DFT results

tetragonal Ba2Mg4Ge3Bi in P-4m2, #115
functional: r²SCAN
avg. Bader charge (Ba): 1.22 e
avg. Bader charge (Mg): 1.48 e
avg. Bader charge (Ge): -2.31 e
avg. Bader charge (Bi): -1.43 e